Formula & Symmetry & Method & Result \\
\hline
ordered Sr0.5Ca0.5Te3 & P-4 & DFT (PBEsol) & formation energy from the elements -0.76 eV/atom \\
ordered Cs0.5Rb0.5GeF3 & Pm & PBE0-1/3+SOC & calculated band-gap energy 6.28 eV \\